Hf4S4Te3Se, sheet
functional: HSE06
remark: doubtful: it includes the strain energy of another functional's geometry
alloy formation energy referenced to the corresponding HfSSe and HfSTe sheets: -1.200 meV/atom

AlSb (aluminum antimonide) (space group F-43m), (110) surface plane, film 4.4 angstroms in thickness
functional: MACE-MPA-0+D3(BJ) (machine-learned potential)
surface energy per unit area: 0.7 J m-2

WMoO6 (space group Amm2), sheet, 2 layers
functional: HSE06
remark: doubtful
ionization potential (IP): 9.7 eV

ZrO2 (space group Pca21), (100) surface, 7.8 Å film
functional: SevenNet-l3i5 (machine-learned potential)
surface energy per unit area: 1.0 J m-2
measured: ZrO2 (monoclinic, P21/c): mean surface energy 3.4 J/m² (surface enthalpy, anhydrous surface, averaged over facets, calorimetry on nanoparticles)

Al3Ga3As5Sb (space group P3m1), point defect Si_As (site 3 of 5), 1 out of 15
functional: PBE
computed energy gap between occupied and unoccupied states: 0.000 eV

SnGe (space group F-43m), (110) surface, 6.6 Å film, hydrogen-capped
functional: PBEsol
computed smallest valence-to-conduction band gap at the same k-point: 1.045 eV

ordered Zr0.5Ti0.5Si (space group Pmn2_1), (100) surface plane, film 7.4 angstroms in thickness
functional: PBE
density of electronic states g(E) within roughly 0.2 eV on either side of the Fermi level: 0.594 states/eV per atom

ordered Mg0.5Zn0.5Se (space group P-4m2)
functional: PBE
mean clamped-ion dielectric constant: 5.829
long-wavelength index of refraction (isotropic average): 2.414

InBP2 (space group P3m1), (11-20) surface plane, film 5.5 angstroms in thickness
functional: r2SCAN+SOC
density of electronic states g(E) within roughly 0.2 eV on either side of the Fermi level: 0.233 states/eV per atom

ε-TiO
functional: PBE+rVV10L+U
remark: doubtful
density of electronic states g(E) within roughly 0.2 eV on either side of the Fermi level: 0.100 states/eV per atom

Ca2CuO3 (calcium copper oxide) (space group Immm), (001) surface plane, film 12.0 angstroms in thickness
functional: LDA
surface energy per unit area: 1.1 J m-2

InSbSeTe2 (space group R3m)
functional: PBE
computed bandgap: 0.0 eV